Simulation summary

DFT-HSE06 predicts that CdAg$_2$S$_4$ in I4$_1$/a, No. 88 has a computed electronic band gap of 0.51 eV.

DFT-PBEsol predicts that CdAgNaGeO$_4$ in I$\bar{4}$, No. 82 (at the lattice parameters of NaAgCdPbO$_4$) has a lowest zone-centre optic mode frequency (negative when imaginary) of 26.69 1/cm.

DFT-PBEsol predicts that SnCdS$_2$ in C2/m, No. 12 (remark: without LO-TO splitting) has a highest-frequency Γ mode without LO–TO splitting of 242 1/cm.

DFT-PBEsol gives GaMg$_2$La$_3$ in P$\bar{3}$m1, No. 164 (at the lattice parameters of La$_3$In$_2$Ga) a D(E) averaged from about 0.2 eV below to about 0.2 eV above E$_F$ of 0.969 states/eV per atom.